Simulation summary

Crystal & Symmetry & Case & Functional & Remark & CBM effective mass [m_e] \\
\hline
Ca2In2O5 & C2/c & - & DFT-r2SCAN & - & 0.26 \\
Na3SI & Pm-3m & - & PBE+D3(BJ) & - & 0.28 \\
CsYHf2O6 & P4/mmm & - & DFT-PBE & - & 0.52 \\
GeSi2C3 & P63mc & -1.6% biaxial strain in the (11-20) plane & DFT-PBE & - & 0.41 \\
BaCaTi2O6 & Imm2 & - & RPBE & - & 0.93 \\
NaO & Immm & under biaxial strain of -1.2% in the (010) plane & DFT-PBE & - & 0.77 \\
GaTiTaO6 & P4_2nm & - & LAK & - & 1.15 \\
Pb2Zn2Se3Te & Pm & - & PBE+U & - & 0.23 \\
K3Cl2I & P-6m2 & - & WC & - & 0.41 \\
NaCl-type NaH & - & -2.4% strain applied along the [001] axis & DFT (LDA) & - & 0.45 \\
InBiSb4Se6Te3 & - & 2D sheet, both in-plane lattice constants changed by +1.2% & r2SCAN+D4 & doubtful & 0.30 \\
MgZnO2 & R3m & under biaxial strain of +2.4% in the (0001) plane & DFT-r2SCAN & - & 0.27 \\
W3MoO12 & Pmm2 & -1.2% strain applied along the [010] axis & DFT-PBE & doubtful & 0.24 \\
monoclinic Li2SO4 & - & -1.5% strain applied along the [010] axis & DFT-PBEsol & - & 0.64 \\
AlBN2 & P-4m2 & +1% biaxial strain in the (110) plane & DFT-PBE & - & 0.43 \\
Cs2MnSnTe4 & Fddd & +3.6% strain applied along the [010] axis & BLYP & - & 0.30 \\
PbGeO2 & Cm & at a pressure of 1 GPa & DFT (LDA) & - & 0.49 \\
Ga3AlPAs3 & Cm & - & DFT-PBE & - & 0.06 \\
Zn3SSeTe & P3m1 & - & GLLB-SC & - & 0.13 \\
LiZnPSe4 & I-4 & - & BLYP & - & 1.05 \\
TiRuTe & F-43m & - & DFT-PBEsol & - & 0.61 \\
NaLiSO4 & P63 & - & PBEsol+D3 & - & 0.59 \\
Sb2CoFeO6 & R3 & - & DFT-PBEsol & doubtful: the gap is so narrow that the bands may be inverted & 3.49 \\
Pb3NbPO8 & R3m & lattice fixed to that of Pb3VPO8 & rev-vdW-DF2 & - & 0.64 \\